First-principles data

Si2TiW (space group P21/m); r2SCAN; cell volume per atom: 14.4 Å³ per atom
NbIrAgPt (space group Pmmm); PBEsol; cell volume per atom: 15.5 Å³ per atom